Simulation summary

crystal & symmetry & system & functional & result & expt. \\
\hline
cubic Mg2SiO4 & Fd-3m, no. 227 & - & HSE06 hybrid DFT & lattice thermal conductivity in its best direction at 300 K by the Boltzmann equation in HSE06 30.25 W/(m K) & - \\
triclinic Bi2O2(SO3) & P1, no. 1 & - & r2SCANh, of the electrons alone, at long wavelengths & birefringence 0.154; refractive index 2.197 & - \\
rhombohedral Ho2RuZn3 (21-31) & R-3m, no. 166 & - & r2SCAN meta-GGA & work function 3.32 eV & - \\
HfTaN & P3m1 & - & r2SCAN meta-GGA & shear modulus 137 GPa; Young's modulus 346 GPa & - \\
cubic In2O3 & - & - & r2SCANh, of the electrons alone, at long wavelengths & birefringence 0.000; refractive index 2.014 & refractive index = 2.08 (cubic, Tl2O3 type, at 589.3 nm) \\
cubic ZnS & - & temperature: 600, bands: hse06, carriers: electrons, doping: 19 & r2SCAN's bands fitted to HSE06's (with spin-orbit coupling) & band gap of the bands used, in HSE06 with spin-orbit coupling 3.41 eV & - \\
SrAgIn4 & Cmcm & (112) surface & r2SCAN meta-GGA & surface energy 0.58 J/m² & - \\
monoclinic In4Te3S2 & C2/m, no. 12 & - & r2SCAN+rVV10 & net moment 0.00 μB per atom & - \\
orthorhombic Dy3CuO & Cmcm, no. 63 & - & linear response in r2SCAN & electron-phonon coupling λ 0.42 & - \\
monoclinic RbNbCl6 & C2/c, no. 15 & - & r2SCAN+rVV10 & net moment 0.00 μB per atom & - \\
Mg2CdZn2Te5 & C2 & temperature: 900, bands: hse06, carriers: holes, doping: 19 & perturbation theory (r2SCAN) & electronic permittivity, as AMSET was given it 6.4 & - \\
Fe4O5 & Cmcm & - & r2SCAN meta-GGA & shear modulus 77 GPa; Young's modulus 205 GPa & - \\